Computed values

Ba1 Mn2 O9 P2 (C2) was studied in PBEsol, at 300 K with vibrations, where its V(300 K) from PBEsol including phonons equals 13.35 Å³ per atom. Within PBEsol, at 300 K with vibrations, Ag2 S3 Si1 (P21/c) is found to have a V(300 K) from PBEsol including phonons of 20.89 Å³ per atom.